Simulation summary

SevenNet-l3i5 (machine-learned potential) run on triclinic Nb₂MoO₈ (space group No. 1) finished: volume per atom = 14.7 Å³ per atom
LDA (VWN) run on cubic PtMn (space group No. 221), on the lattice of NiMn finished: total magnetic moment per atom = 1.91 Bohr magnetons per atom